DFT results

crystal  space group  method  E<sub>f</sub> [eV per atom]
La2NiRhO6  P21/c  r2SCAN+U  -2.51
Mn<sub>3</sub>GeC  I4/mcm  DFT-r2SCAN  -0.12